- single Cu adatom at an Ni-substituted close-packed step of Cu(100), with every second edge atom replaced by Ni: RPBE (remark: the added element's arrangement is assumed) energy at the step's foot relative to the terrace -0.404 eV
- single Ru adatom at an A step (square microfacet) of Ru(0001) whose edge carries Ge in every third site: r2SCAN+rVV10 (remark: the program warned about an electronic state; functionals disagree on its spin; the slab's magnetism may be an artefact; the added element's arrangement is assumed) energy at the step's foot relative to the terrace -1.221 eV
- isolated Al(ads) at step B (triangular microfacet) of Co(0001): RPBE energy at the step's foot relative to the terrace -0.572 eV
- single Cu adatom at a densely packed step edge of Mo(110): r2SCAN+rVV10 (remark: the slab's magnetism may be an artefact) energy at the step's foot relative to the terrace -0.609 eV